single Cr atom on freestanding 1H-WS2 monolayer with two adjacent S column vacancies (four S atoms missing)
functional: rev-vdW-DF2 on r2SCAN+rVV10 geometries
remark: the same calculation in r2SCAN+rVV10 missed its lab check
energy of the penetration transition state referenced to the adatom on the pristine sheet: -0.03 eV

isolated H atom on unsupported monolayer WS2 (1H phase) with one upper-surface S vacancy
functional: RPBE-D3(0) on r2SCAN+rVV10 geometries
remark: r2SCAN+rVV10 missed the one such barrier measured; partly strain, at r2SCAN+rVV10's lattice constant
transition-state energy for passing through, relative to an adatom on the pristine sheet: 0.30 eV